Crystal, Space group, Method, G [GPa], Young's modulus of elasticity [GPa]
CuSnPSe, #160, r2SCAN+rVV10, 31, 81
TlY4N3, #194, r²SCAN, 78, 193